Formula, Space group, Theory, Remark, "Energy of mixing ΔE_mix (reference states: BaSr₂Ti₃O₉ and BaSr₂Sn₃O₉, both in space group P3̄m1) [meV atom⁻¹]"
BaSr2Ti2SnO9, P3m1, GGA-PBE, doubtful: the cell and its end members may not have kept one structure, -1.863